Simulation summary

crystal; symmetry; case; functional; remark; energy of substitution [eV]
PdAu; R-3m, rhombohedral; substitutional silver impurity at the gold site (Ag_Au), 1 in 16; PET-OMat-S (machine-learned potential); -; 0.0
15R-carborundum; -; substitutional boron impurity at the carbon site (B_C) (site 2 of 5), 1 in 20; DFT (PBE); -; 2.1
SrPtAs; P63/mmc, hexagonal; substitutional gallium impurity at the arsenic site (Ga_As), 1 in 8; AM05; doubtful: it includes the strain energy of another functional's geometry; 0.9
CdTeMoO6; P-421m, tetragonal; substitutional copper impurity at the cadmium site (Cu_Cd), 1 in 4; PBE+D3(BJ); -; 2.3
delafossite silver aluminium oxide; R-3m, rhombohedral; substitutional scandium impurity at the aluminum site (Sc_Al), 1 in 7; DFT (PBEsol); doubtful: it includes the strain energy of another functional's geometry; -1.0
CuBS2; I-42d; Be substituting for B, 1 in 8; DFT (PBEsol); -; -0.9
Hf2ZrSe4Te2; P3m1, trigonal; substitutional phosphorus impurity at the selenium site (P_Se) (site 4 of 4), 1 in 16; r2SCAN+D3(BJ); -; 1.9
orthorhombic nickel monosilicide; Pnma, orthorhombic; substitutional tin impurity at the silicon site (Sn_Si), 1 in 16; DFT (PBE); -; 1.3
GeSiS4; I-4; As substituting for S, 1 in 20; PET-OMat-S (machine-learned potential); -; 1.7
HfZr2TaS8; -; substitutional lutetium impurity at the zirconium site (Lu_Zr) (site 1 of 2) in a sheet, 1 in 4; DFT (PBEsol); -; -0.4
In5P4As; Cm, monoclinic; substitutional sulfur impurity at the phosphorus site (S_P) (site 3 of 4), 1 in 12; DFT (r2SCAN); doubtful; 0.1
Ti2Ga; P63/mmc, hexagonal; substitutional zinc impurity at the gallium site (Zn_Ga), 1 in 12; r2SCAN+SOC; doubtful: it includes the strain energy of another functional's geometry; 1.0
Cu2InAlO4; R-3m, rhombohedral; substitutional zinc impurity at the aluminum site (Zn_Al), 1 in 4; DFT (PBEsol); -; 4.1
InGa2P2As; Imm2, orthorhombic; substitutional selenium impurity at the arsenic site (Se_As), 1 in 5; MACE-MPA-0 (machine-learned potential); -; -0.3
FeNiB; Amm2, orthorhombic; substitutional platinum impurity at the nickel site (Pt_Ni) (site 2 of 3), 1 in 8; DFT (r2SCAN); doubtful: it includes the strain energy of another functional's geometry; 0.5
Ti5Si3; P63/mcm; Ge substituting for Si, 1 in 12; PET-MAD-S 1.6 (machine-learned potential); -; 0.1
ZrTi2N3; I4/mmm, tetragonal; substitutional manganese impurity at the titanium site (Mn_Ti), 1 in 10; PET-OMat-S (machine-learned potential); -; 2.9
CdCr2Se4; I41/amd; Pb substituting for Cr, 1 in 8; DFT (r2SCAN); -; 1.7
anti-NiAs-type rhodium monoboride; -; substitutional carbon impurity at the boron site (C_B), 1 in 16; DFT (PBEsol); doubtful; 2.7
Nb3W; Fm-3m, cubic; substitutional indium impurity at the tungsten site (In_W), 1 in 8; SevenNet-l3i5 (machine-learned potential); -; 0.9
KNaSe; F-43m, cubic; substitutional phosphorus impurity at the selenium site (P_Se), 1 in 8; PET-OMat-S (machine-learned potential); -; 3.1
Si2CGe; Pmm2; Ga substituting for Si (next to 2 Ge and 2 Si), 1 in 16; PET-OMat-S (machine-learned potential); -; 0.1
SiSeS; Pban, orthorhombic; substitutional arsenic impurity at the selenium site (As_Se), 1 in 16; r2SCAN+D3(BJ); doubtful: it includes the strain energy of another functional's geometry; 1.7
Zr2Ti3N5; R-3m, rhombohedral; substitutional tin impurity at the titanium site (Sn_Ti) (site 1 of 2), 1 in 12; DFT (r2SCAN); -; 6.7
Zr2NbMoC4; P-1, triclinic; substitutional silicon impurity at the carbon site (Si_C) (next to 2 Mo, 1 Nb and 3 Zr), 1 in 16; DFT (PBE); -; 2.0
zinc-blende SiGe; -; substitutional aluminum impurity at the silicon site (Al_Si), 1 in 16; PW91; doubtful: it includes the strain energy of another functional's geometry; 0.2
NaLaOSe; R3m, rhombohedral; substitutional chlorine impurity at the selenium site (Cl_Se), 1 in 13; optB88-vdW; doubtful: it includes the strain energy of another functional's geometry; 0.1
VMoB4; Pmmm, orthorhombic; substitutional tungsten impurity at the vanadium site (W_V), 1 in 4; DFT (PBE); doubtful: it includes the strain energy of another functional's geometry; 1.9
NbSiC2; P63mc, hexagonal; substitutional phosphorus impurity at the carbon site (P_C) (next to 1 Nb and 3 Si), 1 in 16; DFT (PBE); -; -0.2
Ba2SrSi6; P-1, triclinic; substitutional rubidium impurity at the barium site (Rb_Ba), 1 in 8; DFT (PBE); doubtful: it includes the strain energy of another functional's geometry; 1.6
LiC; Immm, orthorhombic; substitutional boron impurity at the carbon site (B_C), 1 in 16; DFT (PBE); doubtful: it includes the strain energy of another functional's geometry; 2.5
MgZnSe2; P3m1, trigonal; substitutional iodine impurity at the selenium site (I_Se) (site 2 of 6), 1 in 18; PET-OMat-S (machine-learned potential); -; 1.4